r2SCAN gives Hf6P2S (space group C2/m) a CIE L* of 76, an a* (CIELAB colour) of 1, a colour coordinate b* of 3 and a C* of 3.

r2SCAN predicts that CoIr5Al6 (space group Cmmm) has a magnetic moment at the Co site of 1.12 μ_B.

r2SCAN predicts that RbIrF6 (space group P-1) has a formation energy per atom of -2.15 eV/atom.

GW (G0W0@r²SCAN) predicts that anti-Ruddlesden-Popper Ba4Sb2O has a calculated min. direct gap of 1.51 eV, a QP weight at the VBM of 0.76, a Z_CBM of 0.78, a calculated SOC-corrected band gap of 1.33 eV and a calculated spin-orbit-corrected direct band-gap energy of 1.33 eV.

r²SCAN+U gives Ra2NiF6 (space group I4/mmm) an effective mass of electrons of 7.10 m_0.

r²SCAN shifted to the HSE06 gap predicts that OsPS (space group P21/c) has a real part of the refractive index at 589 nm with the electric field 7° off the a axis of 4.11, a refractive index at 589 nm approximately along c* of 4.53 and a refractive index for 589 nm light polarised parallel to the b-axis of 5.06.

r²SCAN+rVV10 gives MoBr6 (space group R-3) an electron density-of-states effective mass of 1.2 m_0, a 300 K effective density of conduction-band states N_C of 3.4e+19 cm⁻³, a ΔE to next CB of 0.23 eV, a hole effective mass of 0.55 m_0, a hole DOS effective mass of 1.1 m_0 and a 300 K effective density of valence-band states N_V of 3e+19 cm⁻³.

r2SCAN predicts that V3CrGa2C2 (space group P3m1) has a Fermi-level density of states of 0.57 per eV per atom.